Simulation summary

Task: estimate the DFT-PBEsol result for Al<sub>2</sub>ZnCuBa<sub>2</sub> (P-6m2) (remark: without LO-TO splitting).
Answer: highest phonon wavenumber at q = 0 (without LO–TO splitting) 265 cm-1

Q: What does DFT-r2SCAN give for TiZnAg<sub>2</sub>S<sub>4</sub> (I-4) (remark: without LO-TO splitting)?
A: The highest phonon wavenumber at q = 0 (without LO–TO splitting) is 403 cm-1.

Q: What does DFT-r2SCAN give for InGaSbAs (Pm) (remark: without LO-TO splitting)?
A: The highest phonon wavenumber at q = 0 (without LO–TO splitting) is 232 cm-1.

Q: What does DFT-HSE06 give for lithium niobite (NbLiO<sub>2</sub>) (-2% biaxial strain parallel to (10-10)) (remark: without LO-TO splitting)?
A: The highest phonon wavenumber at q = 0 (without LO–TO splitting) is 752 cm-1.

Task: estimate the DFT-PBEsol result for CuKS (P-6m2) (remark: without LO-TO splitting).
Answer: highest phonon wavenumber at q = 0 (without LO–TO splitting) 263 cm-1

Task: estimate the DFT-PBEsol result for Ag2CdZrS4 (I-42m) (-0.5% biaxial strain in the (100) plane) (remark: without LO-TO splitting).
Answer: highest phonon wavenumber at q = 0 (without LO–TO splitting) 358 cm-1

Q: What does r2SCAN+D3(BJ) give for C2H3AgClN (P21/m) (at 1.5 GPa) (remark: without LO-TO splitting)?
A: The highest phonon wavenumber at q = 0 (without LO–TO splitting) is 3125 cm-1.

Q: What does DFT-r2SCAN give for SrGeN<sub>2</sub>O<sub>8</sub> (C2/m) (remark: without LO-TO splitting)?
A: The highest phonon wavenumber at q = 0 (without LO–TO splitting) is 1113 cm-1.

Task: estimate the DFT-PBEsol result for KAuI2 (C2/m) (remark: without LO-TO splitting).
Answer: highest phonon wavenumber at q = 0 (without LO–TO splitting) 202 cm-1

Q: What does rVV10 give for Hf<sub>2</sub>GeS<sub>4</sub>Se<sub>2</sub> (Cm) (-0.5% uniaxial deformation along [010]) (remark: without LO-TO splitting)?
A: The highest phonon wavenumber at q = 0 (without LO–TO splitting) is 341 cm-1.

Q: What does DFT-PBEsol give for Al<sub>2</sub>MoNaF<sub>6</sub> (Fm-3m) (with the lattice vectors of NaMoTl<sub>2</sub>F<sub>6</sub>) (remark: without LO-TO splitting)?
A: The highest phonon wavenumber at q = 0 (without LO–TO splitting) is 519 cm-1.

Task: estimate the DFT-r2SCAN result for Zn<sub>2</sub>MgCdTe<sub>4</sub> (I-4) (remark: without LO-TO splitting).
Answer: highest phonon wavenumber at q = 0 (without LO–TO splitting) 248 cm-1